First-principles data

ordered Hf₀.₅Zr₀.₅O₂ (Pc), complex formed by a substitutional Ta impurity at the Hf site and a substitutional N impurity at the O site, polar orthorhombic phase, Hf and Zr in alternate (001) planes, charge +1, spin 1/2, on the O site with 2 Hf and 1 Zr at a mean 2.11 Å, about C1 symmetry, nucleus: Zr with 6 O at 2.03 to 2.26 Å and 1 N at 2.28 Å, 2.28 Å from the atom with the most spin / PBEsol on HSE06 geometries (remark: not checked against measurements; this charge is never the stable one) / CQ(⁹¹Zr): -23.2 MHz
hexagonal MoSe₂ (2H, P63/mmc) with 6.25% F occupancy of the Se site (2.0×10²¹ F atoms/cm³), bulk layered crystal, periodic neutral dopants, undoped r2SCAN+rVV10 lattice, site symmetry m, no SOC / TASK on r2SCAN+rVV10 geometries (remark: not checked against measurements; another form is close in energy, and other methods may prefer it) / calculated centre of gravity of the lowest majority-spin impurity band in the gap above the valence-band edge: 0.30 eV / calculated bottom of the lowest-lying majority-spin impurity band within the bandgap, relative to the VBM: 0.18 eV / calculated lowest majority-spin in-gap IB top above the VBM: 0.48 eV / electron occupancy of the lowest spin-up (majority) impurity band in the gap: 100 % / F weight of the lowest majority-spin impurity band in the band gap: 6 % / share on F's neighbours of the lowest majority-spin impurity band in the gap: 76 %